Simulation summary

a pair of neutral S and Pd atoms in vacuum (lowest state identified, atoms colliding head-on, vs. initial relative kinetic energy) was studied in scalar-relativistic r2SCAN (remark: not checked against measurements), where its classical turning point at 1 eV equals 1.631 Å, its classical turning point at 3 eV equals 1.566 Å, its classical turning point at 10 eV equals 1.429 Å, its classical turning point at 30 eV equals 1.239 Å, its classical turning point at 100 eV equals 1.002 Å and its classical turning point at 300 eV equals 0.789 Å.
a pair of neutral Na and Sc atoms in vacuum (lowest state identified, atoms colliding head-on, vs. initial relative kinetic energy) was studied in scalar-relativistic PBE0 (remark: not checked against measurements), where its classical turning point at 1000 eV equals 0.4086 Å and its classical turning point at 3000 eV equals 0.2503 Å.
Within scalar-relativistic ωB97M-V, a pair of neutral Zr and Rh atoms in vacuum (lowest state identified, atoms colliding head-on, vs. initial relative kinetic energy) (remark: not checked against measurements) is found to have a classical turning point at 1 eV of 1.653 Å, a classical turning point at 3 eV of 1.604 Å, a classical turning point at 10 eV of 1.492 Å, a classical turning point at 30 eV of 1.333 Å, a classical turning point at 100 eV of 1.115 Å and a classical turning point at 300 eV of 0.905 Å.
Within scalar-relativistic r2SCAN, a pair of neutral Cr and La atoms in vacuum (lowest state identified, atoms colliding head-on, vs. initial relative kinetic energy) (remark: not checked against measurements; r2SCAN's free La atom has a configuration that isn't the lowest in CCSD(T)) is found to have a classical turning point at 1 eV of 1.787 Å, a classical turning point at 3 eV of 1.694 Å, a classical turning point at 10 eV of 1.528 Å, a classical turning point at 30 eV of 1.325 Å and a classical turning point at 100 eV of 1.074 Å.
an isolated pair of neutral Tc and Ba atoms (lowest electronic state found, head-on collision, by centre-of-mass energy) was studied in scalar-relativistic MP2 (remark: not checked against measurements; far from CCSD(T), as second order isn't enough), where its classical turning point at 10 eV equals 1.665 Å.
a pair of neutral Mg and Ti atoms in vacuum (lowest state identified, atoms colliding head-on, vs. initial relative kinetic energy) was studied in scalar-relativistic LDA (remark: not checked against measurements), where its classical turning point at 1 eV equals 2.002 Å, its classical turning point at 3 eV equals 1.786 Å, its classical turning point at 10 eV equals 1.465 Å, its classical turning point at 30 eV equals 1.181 Å, its classical turning point at 100 eV equals 0.896 Å and its classical turning point at 300 eV equals 0.625 Å.
Within scalar-relativistic LDA, a pair of neutral Y and Ir atoms in vacuum (lowest state identified, atoms colliding head-on, vs. initial relative kinetic energy) (remark: not checked against measurements; lacks spin-orbit coupling, which matters here) is found to have a classical turning point at 1 eV of 1.636 Å, a classical turning point at 3 eV of 1.602 Å, a classical turning point at 10 eV of 1.514 Å, a classical turning point at 30 eV of 1.371 Å and a classical turning point at 100 eV of 1.158 Å.
a pair of neutral P and Ba atoms in vacuum (lowest state identified, atoms colliding head-on, vs. initial relative kinetic energy) was studied in scalar-relativistic PBE0 (remark: not checked against measurements), where its classical turning point at 1 eV equals 1.977 Å, its classical turning point at 3 eV equals 1.872 Å, its classical turning point at 10 eV equals 1.669 Å, its classical turning point at 30 eV equals 1.427 Å, its classical turning point at 100 eV equals 1.128 Å and its classical turning point at 300 eV equals 0.831 Å.
Within scalar-relativistic PBE0, a pair of neutral C and Tl atoms in vacuum (lowest state identified, atoms colliding head-on, vs. initial relative kinetic energy) (remark: not checked against measurements) is found to have a classical turning point at 300 eV of 0.671 Å, a classical turning point at 1000 eV of 0.4609 Å and a classical turning point at 3000 eV of 0.3051 Å.
a pair of neutral Te and Cs atoms in vacuum (lowest state identified, atoms colliding head-on, vs. initial relative kinetic energy) was studied in scalar-relativistic ωB97M-V (remark: not checked against measurements), where its classical turning point at 1 eV equals 2.370 Å, its classical turning point at 3 eV equals 2.237 Å, its classical turning point at 10 eV equals 1.983 Å, its classical turning point at 30 eV equals 1.680 Å, its classical turning point at 100 eV equals 1.331 Å and its classical turning point at 300 eV equals 1.031 Å.
a pair of neutral Mo and Ru atoms in vacuum (lowest state identified, atoms colliding head-on, vs. initial relative kinetic energy) was studied in scalar-relativistic MP2 (remark: not checked against measurements), where its classical turning point at 300 eV equals 0.903 Å, its classical turning point at 1000 eV equals 0.679 Å and its classical turning point at 3000 eV equals 0.4813 Å.
a pair of neutral He and Lu atoms in vacuum (lowest state identified, atoms colliding head-on, vs. initial relative kinetic energy) was studied in scalar-relativistic MP2 (remark: not checked against measurements), where its classical turning point at 3 eV equals 1.524 Å, its classical turning point at 10 eV equals 1.205 Å, its classical turning point at 30 eV equals 0.928 Å, its classical turning point at 100 eV equals 0.658 Å, its classical turning point at 300 eV equals 0.4648 Å and its classical turning point at 1000 eV equals 0.2937 Å.
a pair of neutral F and Pb atoms in vacuum (lowest state identified, atoms colliding head-on, vs. initial relative kinetic energy) was studied in scalar-relativistic Hartree-Fock (remark: not checked against measurements; lacks spin-orbit coupling, which matters here), where its classical turning point at 1 eV equals 1.614 Å, its classical turning point at 3 eV equals 1.546 Å, its classical turning point at 10 eV equals 1.409 Å, its classical turning point at 30 eV equals 1.229 Å and its classical turning point at 100 eV equals 0.983 Å.
an isolated pair of neutral Nb and Tl atoms (lowest electronic state found, head-on collision, by centre-of-mass energy) was studied in scalar-relativistic ωB97M-V (remark: not checked against measurements; lacks spin-orbit coupling, which matters here), where its classical turning point at 1 eV equals 2.199 Å, its classical turning point at 3 eV equals 2.067 Å, its classical turning point at 10 eV equals 1.825 Å, its classical turning point at 30 eV equals 1.554 Å and its classical turning point at 100 eV equals 1.246 Å.
Within scalar-relativistic Hartree-Fock, a pair of neutral N and Sn atoms in vacuum (lowest state identified, atoms colliding head-on, vs. initial relative kinetic energy) (remark: not checked against measurements) is found to have a classical turning point at 1 eV of 1.727 Å, a classical turning point at 3 eV of 1.577 Å, a classical turning point at 10 eV of 1.377 Å, a classical turning point at 30 eV of 1.162 Å, a classical turning point at 100 eV of 0.890 Å and a classical turning point at 300 eV of 0.660 Å.
Within scalar-relativistic MP2, a pair of neutral K and Ni atoms in vacuum (lowest state identified, atoms colliding head-on, vs. initial relative kinetic energy) (remark: not checked against measurements; less sure, as one determinant describes the pair poorly) is found to have a classical turning point at 1 eV of 1.882 Å and a classical turning point at 3 eV of 1.656 Å.
Within scalar-relativistic Hartree-Fock, an isolated pair of neutral Be and Lu atoms (lowest electronic state found, head-on collision, by centre-of-mass energy) (remark: not checked against measurements) is found to have a classical turning point at 1000 eV of 0.3813 Å and a classical turning point at 3000 eV of 0.244 Å.
Within scalar-relativistic Hartree-Fock, a pair of neutral Ta and Bi atoms in vacuum (lowest state identified, atoms colliding head-on, vs. initial relative kinetic energy) (remark: not checked against measurements; lacks spin-orbit coupling, which matters here) is found to have a classical turning point at 1 eV of 2.316 Å, a classical turning point at 3 eV of 2.160 Å, a classical turning point at 10 eV of 1.905 Å, a classical turning point at 30 eV of 1.627 Å and a classical turning point at 100 eV of 1.313 Å.
Within scalar-relativistic CCSD(T), a pair of neutral F and Ti atoms in vacuum (lowest state identified, atoms colliding head-on, vs. initial relative kinetic energy) (remark: not checked against measurements) is found to have a classical turning point at 1000 eV of 0.380 Å and a classical turning point at 3000 eV of 0.2338 Å.
a pair of neutral Mn and Ru atoms in vacuum (lowest state identified, atoms colliding head-on, vs. initial relative kinetic energy) was studied in scalar-relativistic CCSD(T) (remark: not checked against measurements), where its classical turning point at 1 eV equals 1.753 Å, its classical turning point at 30 eV equals 1.224 Å, its classical turning point at 100 eV equals 1.003 Å, its classical turning point at 300 eV equals 0.799 Å and its classical turning point at 3000 eV equals 0.4174 Å.
Within scalar-relativistic CCSD(T), a pair of neutral S and K atoms in vacuum (lowest state identified, atoms colliding head-on, vs. initial relative kinetic energy) (remark: not checked against measurements) is found to have a classical turning point at 1000 eV of 0.4451 Å and a classical turning point at 3000 eV of 0.2852 Å.
Within scalar-relativistic ωB97M-V, a pair of neutral Cu and Pb atoms in vacuum (lowest state identified, atoms colliding head-on, vs. initial relative kinetic energy) (remark: not checked against measurements; lacks spin-orbit coupling, which matters here) is found to have a classical turning point at 1 eV of 1.932 Å, a classical turning point at 3 eV of 1.829 Å, a classical turning point at 10 eV of 1.638 Å, a classical turning point at 30 eV of 1.411 Å, a classical turning point at 100 eV of 1.150 Å and a classical turning point at 300 eV of 0.911 Å.
a pair of neutral Te and Hf atoms in vacuum (lowest state identified, atoms colliding head-on, vs. initial relative kinetic energy) was studied in scalar-relativistic r2SCAN (remark: not checked against measurements; lacks spin-orbit coupling, which matters here), where its classical turning point at 1 eV equals 1.976 Å, its classical turning point at 3 eV equals 1.914 Å, its classical turning point at 10 eV equals 1.768 Å, its classical turning point at 30 eV equals 1.550 Å and its classical turning point at 100 eV equals 1.254 Å.
an isolated pair of neutral H and Br atoms (lowest electronic state found, head-on collision, by centre-of-mass energy) was studied in scalar-relativistic ωB97M-V (remark: not checked against measurements), where its classical turning point at 1 eV equals 1.000 Å, its classical turning point at 3 eV equals 0.950 Å, its classical turning point at 10 eV equals 0.837 Å, its classical turning point at 30 eV equals 0.679 Å, its classical turning point at 100 eV equals 0.4686 Å and its classical turning point at 300 eV equals 0.298 Å.
an isolated pair of neutral Ga and Cs atoms (lowest electronic state found, head-on collision, by centre-of-mass energy) was studied in scalar-relativistic PBE0 (remark: not checked against measurements), where its classical turning point at 1 eV equals 2.365 Å, its classical turning point at 3 eV equals 2.130 Å, its classical turning point at 10 eV equals 1.801 Å, its classical turning point at 30 eV equals 1.488 Å, its classical turning point at 100 eV equals 1.158 Å and its classical turning point at 300 eV equals 0.901 Å.
a pair of neutral Nb and Ba atoms in vacuum (lowest state identified, atoms colliding head-on, vs. initial relative kinetic energy) was studied in scalar-relativistic CCSD(T) (remark: not checked against measurements), where its classical turning point at 1 eV equals 2.135 Å, its classical turning point at 3 eV equals 1.998 Å, its classical turning point at 10 eV equals 1.788 Å, its classical turning point at 30 eV equals 1.547 Å, its classical turning point at 100 eV equals 1.255 Å and its classical turning point at 300 eV equals 0.979 Å.
Within scalar-relativistic CCSD(T), a pair of neutral B and Sc atoms in vacuum (lowest state identified, atoms colliding head-on, vs. initial relative kinetic energy) (remark: not checked against measurements) is found to have a classical turning point at 1 eV of 1.574 Å, a classical turning point at 3 eV of 1.408 Å, a classical turning point at 10 eV of 1.153 Å, a classical turning point at 30 eV of 0.932 Å, a classical turning point at 100 eV of 0.709 Å and a classical turning point at 300 eV of 0.4947 Å.
Within scalar-relativistic MP2, a pair of neutral S and As atoms in vacuum (lowest state identified, atoms colliding head-on, vs. initial relative kinetic energy) (remark: not checked against measurements) is found to have a classical turning point at 1 eV of 1.599 Å, a classical turning point at 3 eV of 1.543 Å, a classical turning point at 10 eV of 1.419 Å, a classical turning point at 30 eV of 1.236 Å, a classical turning point at 100 eV of 0.969 Å and a classical turning point at 300 eV of 0.722 Å.
a pair of neutral C and K atoms in vacuum (lowest state identified, atoms colliding head-on, vs. initial relative kinetic energy) was studied in scalar-relativistic LDA (remark: not checked against measurements), where its classical turning point at 1000 eV equals 0.3166 Å and its classical turning point at 3000 eV equals 0.188 Å.
an isolated pair of neutral Mn and Xe atoms (lowest electronic state found, head-on collision, by centre-of-mass energy) was studied in scalar-relativistic r2SCAN (remark: not checked against measurements), where its classical turning point at 1 eV equals 2.500 Å, its classical turning point at 3 eV equals 2.104 Å, its classical turning point at 10 eV equals 1.750 Å, its classical turning point at 30 eV equals 1.439 Å, its classical turning point at 100 eV equals 1.127 Å and its classical turning point at 300 eV equals 0.872 Å.
a pair of neutral Si and Mo atoms in vacuum (lowest state identified, atoms colliding head-on, vs. initial relative kinetic energy) was studied in scalar-relativistic Hartree-Fock (remark: not checked against measurements), where its classical turning point at 1 eV equals 2.025 Å, its classical turning point at 3 eV equals 1.837 Å, its classical turning point at 10 eV equals 1.564 Å, its classical turning point at 30 eV equals 1.303 Å, its classical turning point at 100 eV equals 1.023 Å and its classical turning point at 300 eV equals 0.765 Å.
Within scalar-relativistic CCSD(T), an isolated pair of neutral Fe and Cs atoms (lowest electronic state found, head-on collision, by centre-of-mass energy) (remark: not checked against measurements; less sure, as one determinant describes the pair poorly) is found to have a classical turning point at 3 eV of 1.966 Å and a classical turning point at 10 eV of 1.652 Å.